Simulation summary

Crystal & System & Functional & Remark & Result \\
\hline
amorphous SiO$_2$ surface with an OH density of 4.1 nm⁻² & reaction O-H* + InCp → O-In* + CpH (InCp = (cyclopentadienyl)indium) at a full inhibitor layer of (dimethylamino)trimethylsilane (bound by SiMe3(NMe2) + H* → SiC3H9* + C2H7N; 2.8 per nm²), A = 1.45 nm², P = 10 Pa & transition-state theory on ωB97M-V//r2SCAN+rVV10 & not checked against measurements; one patch of a glass that a learned potential made; the slab has a lower form; with estimated vibrations & Arrhenius activation energy of the reaction from the adsorbed state at 250 °C 1.51 eV; base-10 logarithm of the unimolecular rate constant from the adsorbed state in s⁻¹ at 250 °C -1.5; log10 k$_r$ (reverse reaction, k$_r$ in s⁻¹) at 250 °C -0.1; log10 of the reaction probability per impingement at T = 250 °C -13.6 \\
amorphous Si$_3$N$_4$ with 4.3 NH$_2$ and 4.3 NH per 100 Å² of surface & reaction N-H* + MoCl5 → N-MoCl4* + HCl, A = 1.16 nm², P = 10 Pa & transition-state theory on optB88-vdW//r2SCAN+rVV10 & r2SCAN+rVV10 missed its lab check on sticking probabilities; includes a surface proton's move; its edge-sharing tetrahedra may be unusually reactive; one patch of a glass that a learned potential made; the slab has a lower form & Arrhenius activation energy of the reaction from the adsorbed state at 250 °C 1.40 eV; base-10 logarithm of the unimolecular rate constant from the adsorbed state in s⁻¹ at 250 °C -1.1 \\
bare (110) face of tungsten & reaction Hf(NMe2)4 → C8H23HfN4* + H* (by C-H scission; Hf(NMe2)4 = tetrakis(dimethylamido)hafnium) at a full inhibitor layer of methoxytrimethylsilane (bound by SiMe3(OMe) → SiC4H11O* + ½ H2; 2.7 per nm²), A = 1.48 nm², P = 10 Pa & transition-state theory on rev-vdW-DF2//r2SCAN+rVV10 & not checked against measurements; an unconfirmed saddle; with estimated vibrations & Arrhenius activation energy of the reaction from the adsorbed state at 250 °C 1.21 eV; base-10 logarithm of the unimolecular rate constant from the adsorbed state in s⁻¹ at 250 °C -3.2; log10 k$_r$ (reverse reaction, k$_r$ in s⁻¹) at 250 °C 8.6; log10 of the reaction probability per impingement at T = 250 °C -18.4 \\
amorphous HfO$_2$ surface with an OH density of 6.7 nm⁻² & reaction O-H* + HfCp(NMe2)3 → O-Hf(C5H5)(NMe2)2* + HNMe2 (HfCp(NMe2)3 = (cyclopentadienyl)tris(dimethylamido)hafnium) at a full inhibitor layer of (dimethylamino)trimethylsilane (bound by SiMe3(NMe2) + H* → SiC3H9* + C2H7N; 2.5 per nm²), less one molecule per cell,, A = 1.19 nm², P = 10 Pa & transition-state theory on r2SCAN+rVV10 & not checked against measurements; one patch of a glass that a learned potential made; with estimated vibrations & Arrhenius activation energy of the reaction from the adsorbed state at 250 °C 0.59 eV; log10 of the attempt frequency for reaction from the adsorbed state in s⁻¹ at 250 °C 10.3; base-10 logarithm of the unimolecular rate constant from the adsorbed state in s⁻¹ at 250 °C 4.6; log10 of the reaction probability per impingement at T = 250 °C -8.2 \\
bare (0001) face of ruthenium & reaction [C4H9S]* + HfCl4 → Cl* + [C4H9S]HfCl3 at a full inhibitor layer of butanethiol (bound by BuSH → C4H9S* + ½ H2; 5.7 per nm²), A = 1.57 nm², P = 10 Pa & transition-state theory on r2SCAN+rVV10 & not checked against measurements; from a constrained structure, not a true saddle; the top may be a constrained point on the way into the layer; with estimated vibrations & Arrhenius activation energy of the reaction from the adsorbed state at 250 °C 2.34 eV; log10 of the attempt frequency for reaction from the adsorbed state in s⁻¹ at 250 °C 13.0; base-10 logarithm of the unimolecular rate constant from the adsorbed state in s⁻¹ at 250 °C -9.6; log10 of the reaction probability per impingement at T = 250 °C -23.5 \\
amorphous Al$_2$O$_3$ surface with an OH density of 7.2 nm⁻² & reaction OH* + aniline → NHPh* + H2O, A = 1.11 nm², P = 10 Pa & transition-state theory on HSE06-D3(BJ)//r2SCAN+rVV10 & r2SCAN+rVV10 missed its lab check on sticking probabilities; one patch of a glass that a learned potential made; the slab has a lower form & Arrhenius activation energy of the reaction from the adsorbed state at 250 °C 1.47 eV; base-10 logarithm of the unimolecular rate constant from the adsorbed state in s⁻¹ at 250 °C -1.6; log10 k$_r$ (reverse reaction, k$_r$ in s⁻¹) at 250 °C 7.7; log10 of the reaction probability per impingement at T = 250 °C -6.4 \\